Calculations on Co on N's site in Ti2N (P42/mnm) with optB86b-vdW on r2SCAN geometries (remark: not checked against measurements) yield a Co impurity formation energy, referenced to bulk Co and N$_{2}$ of 6.10 eV. With r2SCAN+rVV10 on r2SCAN geometries, we obtain for In interstitial in a-Si$_{3}$N$_{4}$ (charge state q = +3, electron chemical potential at midgap, average over the cells' most stable sites) (remark: not checked against measurements; a learned potential made the glass; the guest binds to a flaw of the glass in some cells) an E$_{sol}$ (ref. bulk In) of 3.78 eV and an incorporation energy relative to an isolated In atom of 1.13 eV. With PBEsol on r2SCAN geometries, we obtain for W substituting for Al (W$_\text{Al}$) in hexagonal Ti$_{2}$AlN (P6$_{3}$/mmc) (remark: not checked against measurements) an E$_{sol}$(W), μ_W = E$_{bulk}$(W), μ_Al = E$_{bulk}$(Al) of 1.70 eV. With r2SCAN on r2SCAN+rVV10 geometries, we obtain for one NH3 molecule in amorphous sp²-bonded BN (at one cell's lowest site, centred 2.07 Å from the nearest atom of the undisturbed glass, closest contact N to B 1.62 Å) (remark: not checked against measurements; the glass is a bond-switching model; for the intact gas, which may also react with the glass) an energy of solution from the gas phase (negative if energetically favourable) of -1.15 eV. With DD-PBE0 on r2SCAN geometries, we obtain for Mo interstitial in carbon-doped oxide (SiCOH) with CH3:Si = 2:3 (charge state q = +2, electron chemical potential at midgap, average over the cells' most stable sites) (remark: not checked against measurements; the glass is a bond-switching model) an incorporation energy relative to an isolated Mo atom of -0.94 eV. Calculations on W in an interstitial position (W$_\text{i}$) in cubic ZrN (Fm$\bar{3}$m) with PBEsol on r2SCAN geometries (remark: not checked against measurements) yield a dissolution energy of W, referenced to bulk W of 10.77 eV. Calculations on H trapped at a vacancy of Mo in MoC (P-6m2) (H next to 1 C, including the vacancy's formation, H taken from H2 gas, removed Mo referred to the pure element) with PBEsol on rescaled r2SCAN geometries (remark: not checked against measurements) yield a dissolution energy neglecting zero-point vibrations of 5.74 eV and a solution energy including r2SCAN zero-point energy of 5.86 eV. Calculations on O in an interstitial position (O$_\text{i}$) in cubic Mo (Im$\bar{3}$m) (preferred site, O with 6 Mo nearest neighbors, H$_{2}$O as O source and H$_{2}$ as by-product) with r2SCAN meta-GGA (remark: this method missed its lab check on heats of solution) yield a dissolution energy neglecting zero-point vibrations of 2.27 eV and a heat of solution with zero-point correction of 2.03 eV.